r2SCAN+rVV10 run on C20H24CdCl2N8 [P-1] finished: hole mass 8° off [1−11] = 6.0 m₀, hole mass 20° off [11−1] = 7.6 m₀, hole mass 6° off [1−1−1] = 25 m₀
r2SCAN+rVV10 run on TiAg3Y3Se8 [#166] finished: basal-plane hole effective mass = 0.63 m₀, hole effective mass along the c axis = 0.48 m₀
r²SCAN run on WZn2SrN4 [#121] finished: basal-plane hole effective mass = 0.82 m₀, hole effective mass along the c axis = 5.1 m₀
r²SCAN run on Al2Fe3Si3 [#2] finished: effective hole mass at 20 degrees from the direction perpendicular to the a–c plane = 0.51 m₀, effective hole mass along a direction tilted 23° from the c axis = 0.63 m₀, effective mass of holes at 39° to the bc-plane normal = 1.3 m₀
r2SCAN+U run on CaZnMn(AsO4)2(OH)·H2O [#1] finished: effective hole mass at 15 degrees from the direction perpendicular to the a–c plane = 17 m₀, effective hole mass along a direction tilted 13° from the c axis = 30 m₀, effective mass of holes at 14° to the bc-plane normal = 49 m₀
r2SCAN+rVV10 run on AuCsI2Cl [#139] finished: basal-plane hole effective mass = 0.13 m₀, hole effective mass along the c axis = 2.5 m₀
r²SCAN run on KSn4P3O12 [#161] finished: basal-plane hole effective mass = 4.8 m₀, hole effective mass along the c axis = 11 m₀
r²SCAN run on α-CuI2O6 finished: hole effective mass along the a axis = 35 m₀
r²SCAN run on Ba3TmRu2O9 [P63/mmc] finished: basal-plane hole effective mass = 2.9 m₀
r2SCAN+rVV10 run on Bi2TeSCl2 [P3m1] finished: basal-plane hole effective mass = 1.7 m₀, hole effective mass along the c axis = 16 m₀
r²SCAN run on SrSnP2O8 [#12] finished: hole mass 13° off [10−1] = 1.5 m₀, m*h,b = 1.8 m₀, hole mass 9° off [101] = 16 m₀
r²SCAN run on ScNaGe2O6 [#15] finished: m*h,b = 3.3 m₀, effective hole mass along a direction tilted 9° from the c axis = 4.0 m₀, effective mass of holes at 9° to the bc-plane normal = 9.0 m₀
r2SCAN+U run on FeK5O4 [#61] finished: hole effective mass along the a axis = 20 m₀
r2SCAN+rVV10 run on SiSeS [Ima2] finished: hole effective mass along the a axis = 1.2 m₀, m*h,b = 1.8 m₀, hole effective mass along the c axis = 7.0 m₀
r2SCAN+rVV10 run on TaAgCl6 [#148] finished: basal-plane hole effective mass = 2.5 m₀, hole effective mass along the c axis = 5.1 m₀
r2SCAN+rVV10 run on Sc2ErTl3Se6 [#12] finished: hole effective mass perpendicular to the ab plane = 0.14 m₀, hole effective mass along the a axis = 0.50 m₀, m*h,b = 0.50 m₀
r2SCAN+rVV10 run on C18H12BrNO3 [#1] finished: hole mass 11° off [01−1] = 12 m₀, hole mass 15° off [011] = 20 m₀
r2SCAN+rVV10 run on RbGeVSe3 [P21/m] finished: m*h,b = 0.27 m₀, hole effective mass along the c axis = 0.70 m₀, hole effective mass along a* = 44 m₀
r2SCAN+rVV10 run on Rb2Pt3USe6 [Fmmm] finished: m*h,b = 1.9 m₀, hole effective mass along the c axis = 3.0 m₀, hole effective mass along the a axis = 4.4 m₀
r2SCAN+rVV10 run on GaTlCl4 [#62] finished: hole effective mass along the a axis = 1.5 m₀, hole effective mass along the c axis = 4.8 m₀, m*h,b = 7.4 m₀
r²SCAN run on FeMgB14 [#74] finished: hole effective mass along the a axis = 4.3 m₀, hole effective mass along the c axis = 8.8 m₀, m*h,b = 10 m₀
r²SCAN run on suanite (Mg2B2O5) finished: hole eff. mass (12° from a) = 14 m₀, hole effective mass at 12° from the c* axis = 16 m₀, m*h,b = 44 m₀
r²SCAN run on AlGa2BiS6 [#15] finished: hole eff. mass (6° from a) = 0.73 m₀, hole effective mass at 6° from the c* axis = 2.6 m₀, m*h,b = 6.1 m₀
r2SCAN+rVV10 run on Np2MgK2S6 [#12] finished: hole eff. mass (5° from a) = 6.2 m₀, hole effective mass at 5° from the c* axis = 48 m₀
r2SCAN+rVV10 run on Bi2SbS4Cl [#12] finished: effective hole mass along a direction tilted 14° from the c axis = 0.23 m₀, m*h,b = 0.28 m₀, effective mass of holes at 14° to the bc-plane normal = 0.39 m₀
r2SCAN+rVV10 run on C34H32N4O8Zn2 [#2] finished: hole eff. mass (3° from a) = 18 m₀
r²SCAN run on Na2TeO4 [#60] finished: hole effective mass along the a axis = 4.5 m₀, m*h,b = 4.9 m₀, hole effective mass along the c axis = 21 m₀
r2SCAN+rVV10 run on anti-Ruddlesden–Popper Ba4As2O [I4/mmm] finished: basal-plane hole effective mass = 0.32 m₀, hole effective mass along the c axis = 2.0 m₀
r2SCAN+rVV10 run on C10H13NO4 [#2] finished: hole effective mass mh* at 8° from [010] = 13 m₀, hole effective mass at 4° from the c* axis = 26 m₀
r2SCAN+rVV10 run on NaCmTe2 [#166] finished: basal-plane hole effective mass = 0.48 m₀, hole effective mass along the c axis = 2.1 m₀
r²SCAN run on CsC2AsH6Se2 [#15] finished: hole mass 4° off [10−1] = 1.0 m₀, m*h,b = 6.3 m₀, hole mass 5° off [101] = 6.8 m₀
r2SCAN+U run on MgTi3V5O16 [P1] finished: hole eff. mass (18° from a) = 4.0 m₀, effective hole mass at 19 degrees from the direction perpendicular to the a–c plane = 11 m₀, hole effective mass at 4° from the c* axis = 23 m₀